Calculated properties

We ran HSE06 on the tungsten–magnesium complex (W<sub>Hf</sub>–Mg<sub>Hf</sub>) in ordered Hf<sub>0.5</sub>Zr<sub>0.5</sub>O<sub>2</sub> (space group Pc, #7) (ordered alloy) (remark: the host may rearrange around Mg_Hf–W_Hf(+3); shallow levels aren't counted) and found that its highest charge state in which the defect is stable is 3 e. When the selenium–platinum complex (Se<sub>Si</sub>–Pt<sub>Si</sub>) in diamond cubic Si is calculated with HSE06 (remark: shallow levels aren't counted), the highest charge state in which the defect is stable is 2 e and the most negative stable charge state is 0 e. We ran HSE06 on the magnesium–magnesium complex (Mg<sub>Al</sub>–Mg<sub>Al</sub>) in theta-Al<sub>2</sub>O<sub>3</sub> (remark: shallow levels aren't counted) and found that its highest charge state in which the defect is stable is 1 e and its most negative stable charge state is -2 e. When calcium incorporated on the indium sublattice in bixbyite In<sub>2</sub>O<sub>3</sub> (space group Ia-3, #206) is calculated with HSE06 (remark: the host may rearrange around Ca_In(+1); shallow levels aren't counted), the highest charge state in which the defect is stable is 1 e.